BLYP run on rutile (TiO2) finished: lattice constant a = 4.685 Å, lattice constant c = 2.985 Å; vs experimental value: a = 4.59 Å (tP6)
HSE06 run on sillenite Bi12SiO20 finished: lattice constant a = 10.161 Å; vs experimental value: a = 10.1 Å (cubic, single crystal)